L11 CuNi (R-3m, no. 166); DFT-PBE; density 8.962 g/cm³; mean distance to the nearest neighbour 2.514 Å; lattice constant a 2.514 Å; lattice constant c 12.42 Å; mean distance from the Ni site to its 12 nearest neighbours 2.521 Å